{"compound": "KRbCu2C4", "space_group": "P4/mmm", "system": "1 + 1 superlattice", "method": "SOGGA11-X", "computed band gap [eV]": 4.87}
{"compound": "WMoAsPBr2", "space_group": "P3m1", "system": "1 + 1 superlattice", "method": "HSE06+D3(BJ)", "computed band gap [eV]": 0.78}
{"compound": "CeIrSi", "space_group": "I41md", "method": "hybrid DFT (HSE06)", "computed band gap [eV]": 0.00}
{"compound": "TaRuCoPt", "space_group": "Pmmm", "method": "DFT-PBEsol", "mean atomic volume [Å^3/atom]": 13.7}
{"compound": "ordered Cd0.5Hg0.5As2", "space_group": "F222", "method": "DFT (r2SCAN)", "formation energy [eV/atom]": -0.06}
{"compound": "Cu2AlGaO4", "space_group": "P2/c", "system": "2 + 2 superlattice", "method": "AM05", "effective mass of electrons [m₀]": 0.57}
{"compound": "Ag2Sb2TeSe", "space_group": "Pmc21", "system": "1 + 1 superlattice", "method": "DFT (r2SCAN)", "density of electronic states g(E) within roughly 0.4 eV on either side of the Fermi level [states/eV per atom]": 0.094}
{"compound": "Ag2AlGaO4", "space_group": "P-6m2", "system": "2 + 2 superlattice", "method": "DFT-PBEsol", "mean atomic volume [Å^3/atom]": 11.5}
{"compound": "Hf2CTe", "space_group": "R3m", "method": "hybrid DFT (HSE06)", "computed band gap [eV]": 0.00}
{"compound": "ZnInPO", "space_group": "Pmc21", "method": "revTPSS", "density of electronic states g(E) within roughly 0.4 eV on either side of the Fermi level [states/eV per atom]": 0.094}
{"compound": "Cu3In", "space_group": "Pmmn", "method": "PET-OMAD-S (machine-learned potential)", "mean atomic volume [Å^3/atom]": 13.7}
{"compound": "L12 Ni3Ge", "space_group": "Pm-3m", "method": "DFT-PBEsol", "mean atomic volume [Å^3/atom]": 11.0}
{"compound": "CVMo", "space_group": "P-3m1", "system": "4 + 4 superlattice", "method": "rev-vdW-DF2", "density of electronic states g(E) within roughly 0.4 eV on either side of the Fermi level [states/eV per atom]": 0.574}
{"compound": "GaAlSeS", "system": "2D slab, two layers, turned 180°, Se over Se", "method": "HSE06+D3", "computed band gap [eV]": 2.29}
{"compound": "InS", "space_group": "Pnnm", "method": "HSE06+BSE", "median optical transition energy [eV]": 4.165}
{"compound": "Sr2LiCuP2", "space_group": "Pmm2", "system": "2 + 2 superlattice", "method": "DFT-PBEsol", "compression modulus [GPa]": 57}